{"compound": "Zr2TiCN2", "space_group": "P3m1", "system": "Sn substituting for Zr (next to 3 C and 3 N), 1 in 8", "method": "TM", "N(E) within ~0.4 eV of E_F [states/eV per atom]": 0.332}
{"compound": "cubic Laves phase lanthanum dialuminide", "system": "indium atom occupying an aluminum lattice site (InAl), 1/16 substitution", "method": "vdW-DF3-opt1", "N(E) within ~0.4 eV of E_F [states/eV per atom]": 0.610}
{"compound": "Ag4InPd2Sb", "space_group": "Immm, orthorhombic", "method": "HSE06 hybrid DFT", "N(E) within ~0.4 eV of E_F [states/eV per atom]": 0.324}
{"compound": "Y2Co2Zn", "space_group": "P4/mbm", "system": "Al substituting for Zn, 1 in 6", "method": "GGA-PBEsol", "N(E) within ~0.4 eV of E_F [states/eV per atom]": 0.937, "DOS spin polarization near E_F [%]": -1.31, "total magnetization of the cell [μ_B]": 0.531, "max. atomic spin moment m_s [μ_B]": 0.285}